At the r²SCAN+U level, Ti2VO5 (C2/c) shows a shear modulus of 86 GPa and a modulus of elasticity of 223 GPa.

At the the study of adsorption in HSE06+D4 (starting from r²SCAN's structures) level, the (100) surface of AgBi2NbTe2O10 (P-1) (slab: large) shows an E_ads of CO (HSE06+D4) of -0.77 eV.

At the r2SCAN level, BaLu2O4 (Cmcm) shows a B0 of 133 GPa.

At the DD-RSH-CAM, as a correction to r²SCAN level, the (100) surface of SrCa3N2F2 (P-4m2) (remark: from the mean of two faces 0.5 eV apart; about 0.6 eV less on a face of like energy) shows an EA (DD-RSH-CAM) of 0.21 eV and a DD-RSH-CAM ionization potential of the most stable surface of 3.07 eV.

According to r²SCAN+rVV10, UV2O7(SeO3) (P-1) has a B0 of 40 GPa.

According to HSE06, Ca4HfTi3O12 (P21/c) has a ρ of 4.87 g/cc and an energy above the convex hull of competing phases of 17 meV atom⁻¹.

According to r2SCAN, the (150) surface of C49 TiSi2 (Cmcm) has a vacuum work function of 4.5 eV. As measured, TiSi2 (Fddd) has a work function of 3.95 eV.

At the r2SCAN level, Na2ThOs4Si2P2 (P4/nmm) shows a ΔHf of -0.6 eV per atom.

At the r2SCAN level, Y4AgHg3 (Im-3m) shows a ρ of 8.84 g/cc, an energy above the convex hull of competing phases of -1 meV atom⁻¹, a cohesive energy of 3.13 eV per atom and an electronic DOS g(EF) of 0.53 per eV per atom.

At the r2SCAN level, Li3VO4 (I-42m) shows a shear modulus of 39 GPa and a modulus of elasticity of 99 GPa.

At the r2SCAN level, Fe3Co4Ga (P4/mmm) shows a calculated band gap of 0.0 eV.

At the r²SCAN+rVV10 level, NbPt7B (P4/mcc) (face: (0 0 1)) shows a (001) surface energy (lowest-energy termination) of 1.25 J m⁻² and an electron work function ϕ of the (001) facet in its energetically favoured termination of 5.47 eV.